## Cu thermal ALD on the Cu(111) surface with sequential Cu(dmap)2, O$_{3}$ and H$_{2}$ pulses, doses: 10 Pa for 2 s then 100 Pa for 10 s then 100 Pa for 10 s, with 5 s purges, dmap: 1-dimethylamino-2-propoxide
a mean-field microkinetic model on optB88-vdW//rev-vdW-DF2 (worse than guessing on published processes) results
remark: this model missed its lab check; deposition by the precursor itself is probably false at low temperatures; the precursor already loosens a ligand as it lands; the model has no sink for the precursor's carbon, so any that stays limits growth; saturation is unsure, as dense layers rebuild the surface; unlimited, CVD-like growth from an endless supply of gas
net Cu growth per cycle (200 °C): 8200 atoms/nm²
net Cu growth per cycle (300 °C): 120000 atoms/nm²
net Cu growth per cycle (400 °C): 120000 atoms/nm²

## polar orthorhombic Hf$_{0.5}$Zr$_{0.5}$O$_{2}$ (space group 29) with cation-site Ba at 3.12% and compensating O vacancies on 1.56% of the O sublattice, film orientation (001), biaxial strain -3%, one Zr$_{16}$Hf$_{15}$BaO$_{63}$ SQS, switching path: uniform, via Pbcm, oxygen through the cation planes
r2SCAN+rVV10 results
volume per cation site (at the transition state): 32.50 Å³
calculated band gap (at the transition state): 4.14 eV